formula	symmetry	system	method	result	measured
1T-titanium diselenide	-	-	PBE+D3(BJ)	DOS within ~0.2 eV of EF 0.316 states/eV per atom; avg. Fermi velocity vF 4.181 10⁵ m/s	-
Ga3ScCu4O8	P-3m1, trigonal	-	DFT-PBEsol	ρ 5.811 g/cc; average nearest-neighbor distance 1.883 Å; cell length a 3.033 Å; c lattice constant 22.83 Å; mean distance between the scandium site and the 6 closest atoms 2.064 Å	-
monoclinic hafnium oxide	P21/c, monoclinic	+1.5% biaxial strain in the (001) plane	HSE06@PBE	theoretical bandgap 5.8 eV	unstrained HfO2 (monoclinic, P21/c): band gap 5.8 eV
3R-RhCuO2	-	+2.25% shear strain between [0001] and [1-100]	DFT-PBEsol	average nearest-neighbor distance 1.879 Å; shortest O–neighbor distance in the first coordination shell 1.827 Å; maximum distance from O to its first-shell neighbors 2.036 Å	-